- a-InGaZnO (In:Ga:Zn = 2:1:1), In atom (bonded to 6 O; 2.66 Å from the defect) at an O vacancy holding two H (charge +2; as one H on metal and a hydroxyl; the missing O was bonded to 3 In; nearest metals In at 1.9 Å, In at 2.1 Å, In at 2.3 Å, In at 3.1 Å and Ga at 3.3 Å): r2SCAN (remark: not checked against measurements; a learned potential made the glass; without the cell's charged background, about 0.2 eV higher per unit of positive charge; with the core hole its sign may differ) initial-state contribution to the In 1s binding energy shift from the average over In atoms in the defect-free film 0.58 eV, initial-state contribution to the In 1s binding energy shift, referenced to the same atom with no defect present 0.19 eV
- amorphous In-Ga oxide (In:Ga = 1:1), In atom (bonded to 5 O; 3.65 Å from the defect) at an O vacancy (charge +2; the missing O was bonded to 2 In and 1 Ga; nearest metals In at 2.2 Å, In at 2.2 Å, Ga at 2.3 Å, Ga at 3.5 Å and Ga at 3.5 Å): r2SCAN (remark: not checked against measurements; a learned potential made the glass; without the cell's charged background, about 0.2 eV higher per unit of positive charge; with the core hole its sign may differ) initial-state contribution to the In 1s binding energy shift from the average over In atoms in the defect-free film 0.19 eV, initial-state contribution to the In 1s binding energy shift, referenced to the same atom with no defect present 0.12 eV